Computed values

Pd(111) (clean surface), surface Pd atom (bonded to H and 9 Pd; level with the adsorbate-free surface's top heavy atom; one of 6 alike) beside reacted GeH4 (split into GeH (on Pd) and 3 × H (on Pd)), adsorbed at a surface density of 0.95 × 10¹⁴ per cm² by RPBE ΔSCF on r²SCAN+rVV10 geometries (remark: its lab check passed, but had no case like this; other products may be lower) => E<sub>B</sub>(Pd 3d5/2) (E<sub>F</sub> = 0, calibrated to one experimental line) 335.08 eV, XPS chemical shift of Pd 3d5/2 from the substrate component -0.01 eV